Computed values

amorphous In-Ga-Zn oxide (In:Ga:Zn = 1:4:1), O atom (bonded to 1 In and 2 Ga; 3.18 Å from the defect) at an O vacancy (charge +2; the missing O was bonded to 1 In, 1 Ga and 1 Zn; nearest metals Zn at 2.2 Å, In at 2.4 Å, Ga at 2.7 Å, Ga at 3.2 Å and Ga at 3.8 Å) / HSE06 on r2SCAN geometries (remark: such values missed their lab check; a learned potential made the glass) / C_Q(¹⁷O): 4.67 MHz
In-Ga-Zn oxide (amorphous, 1:1:2 metal atomic ratio), O atom (bonded to 1 In, 1 Ga and 1 Zn; 3.75 Å from the defect) at interstitial H (charge -1; as H on metal; nearest metals Ga at 1.7 Å, Zn at 1.8 Å, Zn at 2.3 Å, Ga at 2.4 Å and Ga at 3.5 Å) / r²SCAN (remark: such values missed their lab check; a learned potential made the glass; usually not the lowest form at this charge) / C_Q(¹⁷O): 4.66 MHz / asymmetry parameter of the nuclear quadrupole interaction: 0.57
a-InGaO (In:Ga = 1:5), O atom (bonded to 1 In and 2 Ga at 1.84 to 2.26 Å), quenched structure 3, no defects / HSE06 on r2SCAN geometries (remark: such values missed their lab check; a learned potential made the glass) / C_Q(¹⁷O): 6.28 MHz
amorphous Ga-Zn oxide (Ga:Zn = 5:1), O atom (bonded to 3 Ga; 3.53 Å from the defect) at interstitial H (charge -1; as H on metal; nearest metals Zn at 1.7 Å, Ga at 1.7 Å, Ga at 2.6 Å, Ga at 2.6 Å and Ga at 3.3 Å) / HSE06 on r2SCAN geometries (remark: such values missed their lab check; a learned potential made the glass; usually not the lowest form at this charge) / C_Q(¹⁷O): 4.62 MHz
amorphous In-Ga oxide (In:Ga = 3:1), O atom (bonded to 3 In and 1 Ga at 1.89 to 2.24 Å), defect-free, quenched sample 8 / r²SCAN (remark: such values missed their lab check; a learned potential made the glass) / C_Q(¹⁷O): 1.75 MHz / asymmetry parameter of the nuclear quadrupole interaction: 0.43
amorphous In-Zn oxide (In:Zn = 5:1), O atom (bonded to 4 In; 3.04 Å from the defect) at an O vacancy (charge 0; the missing O was bonded to 3 In; nearest metals In at 1.6 Å, In at 1.9 Å, In at 2.1 Å, In at 3.6 Å and In at 3.6 Å) / HSE06 on r2SCAN geometries (remark: such values missed their lab check; a learned potential made the glass; the sign means little, as η is near 1) / C_Q(¹⁷O): 2.48 MHz
In-Ga-Zn oxide (amorphous, 1:3:2 metal atomic ratio), O atom (bonded to 1 In and 2 Zn; 2.63 Å from the defect) at an O vacancy (charge +2; the missing O was bonded to 1 In and 2 Ga; nearest metals Ga at 2.4 Å, In at 2.5 Å, Ga at 2.5 Å, Zn at 2.9 Å and Zn at 3.3 Å) / HSE06 on r2SCAN geometries (remark: such values missed their lab check; a learned potential made the glass) / C_Q(¹⁷O): 4.99 MHz
amorphous In-Ga oxide (In:Ga = 1:2), O atom (bonded to 2 In and 2 Ga at 1.96 to 2.42 Å), defect-free, quenched sample 8 / r²SCAN (remark: such values missed their lab check; a learned potential made the glass) / C_Q(¹⁷O): 2.96 MHz / asymmetry parameter of the nuclear quadrupole interaction: 0.41
a-InGaO (In:Ga = 2:1), O atom (bonded to 1 In and 2 Ga; 3.07 Å from the defect) at an O vacancy (charge 0; the missing O was bonded to 2 In and 2 Ga; nearest metals Ga at 1.6 Å, In at 2.1 Å, Ga at 2.2 Å, In at 2.4 Å and Ga at 3.4 Å) / HSE06 on r2SCAN geometries (remark: such values missed their lab check; a learned potential made the glass; the structure isn't a minimum in HSE06) / C_Q(¹⁷O): 5.28 MHz
In-Ga-Zn oxide (amorphous, 1:3:6 metal atomic ratio), O atom (bonded to 1 Ga and 2 Zn; to 1 Ga and 3 Zn without the defect; 3.24 Å from the defect) at an O vacancy (charge +2; the missing O was bonded to 4 Zn; nearest metals Zn at 2.4 Å, Zn at 2.8 Å, Zn at 3.0 Å, Zn at 3.1 Å and Ga at 3.6 Å) / LAK on r2SCAN geometries (remark: such values missed their lab check; a learned potential made the glass; includes a lasting rearrangement of the glass) / C_Q(¹⁷O): 4.38 MHz
In-Ga-Zn oxide (amorphous, 2:1:1 metal atomic ratio), O atom (bonded to 4 In at 2.12 to 2.24 Å), quenched structure 8, no defects / r²SCAN (remark: such values missed their lab check; a learned potential made the glass) / C_Q(¹⁷O): -2.37 MHz / asymmetry parameter of the nuclear quadrupole interaction: 0.63
amorphous In-Ga-Zn oxide (In:Ga:Zn = 4:1:1), O atom (bonded to 2 In and 1 Ga; 2.92 Å from the defect) at an O vacancy holding one H (charge +1; as H on metal; the missing O was bonded to 2 In, 1 Ga and 1 Zn; nearest metals Ga at 1.6 Å, Zn at 2.1 Å, In at 2.4 Å, In at 2.5 Å and Ga at 3.2 Å) / LAK on r2SCAN geometries (remark: such values missed their lab check; a learned potential made the glass) / C_Q(¹⁷O): 4.85 MHz
a-GaZnO (Ga:Zn = 1:1), O atom (bonded to 3 Ga at 1.83 to 1.92 Å), quenched structure 8, no defects / HSE06 on r2SCAN geometries (remark: such values missed their lab check; a learned potential made the glass) / C_Q(¹⁷O): 5.33 MHz
In-Ga-Zn oxide (amorphous, 2:3:1 metal atomic ratio), O atom (bonded to 1 In and 2 Ga at 1.82 to 2.25 Å), quenched structure 3, no defects / HSE06 on r2SCAN geometries (remark: such values missed their lab check; a learned potential made the glass) / C_Q(¹⁷O): 5.71 MHz
In-Ga-Zn oxide (amorphous, 3:2:1 metal atomic ratio), O atom (bonded to 1 In and 2 Ga at 1.87 to 2.07 Å), quenched structure 3, no defects / HSE06 on r2SCAN geometries (remark: such values missed their lab check; a learned potential made the glass; the sign means little, as η is near 1) / C_Q(¹⁷O): -4.89 MHz
amorphous InGaZnO4 (cooled at 3 K/ps), O atom (bonded to 1 In, 1 Ga and 2 Zn at 1.87 to 2.24 Å), defect-free, quenched sample 6 / r²SCAN (remark: such values missed their lab check; a learned potential made the glass) / C_Q(¹⁷O): -2.74 MHz / asymmetry parameter of the nuclear quadrupole interaction: 0.67
In-Ga-Zn oxide (amorphous, 5:1:3 metal atomic ratio), O atom (bonded to 4 In; to 3 In without the defect; 2.93 Å from the defect) at an O vacancy holding one H (charge -1; as H on metal; the missing O was bonded to 2 In and 2 Zn; nearest metals In at 1.6 Å, In at 2.0 Å, Zn at 2.1 Å, Zn at 3.2 Å and Zn at 3.5 Å) / LAK on r2SCAN geometries (remark: such values missed their lab check; a learned potential made the glass; metals trap two of the electrons, and in HSE06 such forms are almost never as stable as charge +1) / C_Q(¹⁷O): 1.38 MHz
amorphous In-Ga-Zn oxide (In:Ga:Zn = 3:1:1), O atom (bonded to 1 In, 1 Ga and 1 Zn; 2.96 Å from the defect) at an O vacancy (charge +2; the missing O was bonded to 1 In, 1 Ga and 1 Zn; nearest metals In at 2.1 Å, Ga at 2.1 Å, Zn at 2.4 Å, In at 3.2 Å and Ga at 3.3 Å) / r²SCAN (remark: such values missed their lab check; a learned potential made the glass) / C_Q(¹⁷O): -3.32 MHz / asymmetry parameter of the nuclear quadrupole interaction: 0.66
In-Ga-Zn oxide (amorphous, 2:1:3 metal atomic ratio), O atom (bonded to 2 In and 1 Ga; 2.96 Å from the defect) at interstitial H (charge -1; as H on metal; nearest metals Zn at 1.7 Å, In at 1.9 Å, Zn at 2.9 Å, Zn at 3.4 Å and Ga at 3.5 Å) / HSE06 on r2SCAN geometries (remark: such values missed their lab check; a learned potential made the glass; usually not the lowest form at this charge; includes a lasting rearrangement of the glass) / C_Q(¹⁷O): 4.78 MHz
In-Ga-Zn oxide (amorphous, 1:2:1 metal atomic ratio), O atom (bonded to 2 Ga and 2 Zn at 1.88 to 2.23 Å), quenched structure 6, no defects / HSE06 on r2SCAN geometries (remark: such values missed their lab check; a learned potential made the glass) / C_Q(¹⁷O): 4.03 MHz
amorphous In2O3, O atom (bonded to 4 In; 3.86 Å from the defect) at an O vacancy (charge +2; the missing O was bonded to 3 In; nearest metals In at 2.3 Å, In at 2.3 Å, In at 2.6 Å, In at 3.0 Å and In at 3.5 Å) / r²SCAN (remark: such values missed their lab check; a learned potential made the glass; includes a lasting rearrangement of the glass) / C_Q(¹⁷O): -2.73 MHz / asymmetry parameter of the nuclear quadrupole interaction: 0.79
a-GaZnO (Ga:Zn = 1:2), O atom (bonded to 2 Ga and 1 Zn; 2.82 Å from the defect) at an O vacancy holding two H (charge +2; as one H on metal and a hydroxyl; the missing O was bonded to 1 Ga and 3 Zn; nearest metals Zn at 1.7 Å, Zn at 2.0 Å, Zn at 2.9 Å, Ga at 3.0 Å and Zn at 3.1 Å) / r²SCAN (remark: such values missed their lab check; a learned potential made the glass; includes a lasting rearrangement of the glass) / C_Q(¹⁷O): 5.14 MHz / asymmetry parameter of the nuclear quadrupole interaction: 0.78
a-GaZnO (Ga:Zn = 2:1), O atom (bonded to 2 Ga and 1 Zn; 3.36 Å from the defect) (the higher in coupling of 2 such) at an O vacancy with two H 3.4 and 5.8 Å away (charge +2; as one H on metal and a hydroxyl; the missing O was bonded to 2 Ga and 1 Zn; the metals nearest to the vacant site are Ga at 1.7 Å, Ga at 2.0 Å, Zn at 2.2 Å, Ga at 3.3 Å and Zn at 3.4 Å) / LAK on r2SCAN geometries (remark: such values missed their lab check; a learned potential made the glass; includes a lasting rearrangement of the glass) / C_Q(¹⁷O): 5.70 MHz
a-InZnO (In:Zn = 1:5), O atom (bonded to 2 In and 3 Zn; 3.83 Å from the defect) at interstitial H (charge -1; as a hydroxyl; nearest metals Zn at 2.3 Å, Zn at 2.3 Å, Zn at 2.6 Å, In at 2.6 Å and In at 2.6 Å) / HSE06 on r2SCAN geometries (remark: such values missed their lab check; a learned potential made the glass; metals trap two of the electrons, and in HSE06 such forms are almost never as stable as charge +1) / C_Q(¹⁷O): 2.35 MHz
In-Ga-Zn oxide (amorphous, 2:1:2 metal atomic ratio), O atom (bonded to 1 In, 1 Ga and 2 Zn at 1.88 to 2.23 Å), quenched structure 5, no defects / r²SCAN (remark: such values missed their lab check; a learned potential made the glass) / C_Q(¹⁷O): -2.32 MHz / asymmetry parameter of the nuclear quadrupole interaction: 0.47
In-Ga-Zn oxide (amorphous, 5:1:6 metal atomic ratio), O atom (bonded to 1 In and 2 Zn; 3.95 Å from the defect) at an O vacancy holding two H (charge 0; as one H on metal and a hydroxyl; the missing O was bonded to 2 In and 1 Ga; nearest metals Ga at 1.9 Å, In at 2.3 Å, In at 2.5 Å, Zn at 3.2 Å and Zn at 3.8 Å) / HSE06 on r2SCAN geometries (remark: such values missed their lab check; a learned potential made the glass; it may ionize in a larger cell; the sign means little, as η is near 1) / C_Q(¹⁷O): -4.12 MHz
amorphous In-Ga oxide (In:Ga = 1:1), O atom (bonded to 3 In at 2.15 Å), defect-free, quenched sample 6 / r²SCAN (remark: such values missed their lab check; a learned potential made the glass) / C_Q(¹⁷O): 2.64 MHz / asymmetry parameter of the nuclear quadrupole interaction: 0.40
In-Ga-Zn oxide (amorphous, 10:1:1 metal atomic ratio), O atom (bonded to 3 In; 2.66 Å from the defect) at an O vacancy with one H 3.6 Å away (charge -1; as H on metal; the missing O was bonded to 3 In and 1 Zn; the metals nearest to the vacant site are In at 1.7 Å, In at 2.0 Å, In at 2.3 Å, In at 3.5 Å and In at 3.9 Å) / HSE06 on r2SCAN geometries (remark: such values missed their lab check; a learned potential made the glass; it may ionize in a larger cell; metals trap two of the electrons, and in HSE06 such forms are almost never as stable as charge +1) / C_Q(¹⁷O): 5.36 MHz
amorphous Ga-Zn oxide (Ga:Zn = 1:5), O atom (bonded to 1 Ga and 2 Zn; 2.96 Å from the defect) at interstitial H (charge -1; as H on metal; nearest metals Zn at 1.7 Å, Zn at 2.0 Å, Zn at 2.4 Å, Zn at 2.5 Å and Zn at 2.9 Å) / LAK on r2SCAN geometries (remark: such values missed their lab check; a learned potential made the glass; usually not the lowest form at this charge) / C_Q(¹⁷O): 4.78 MHz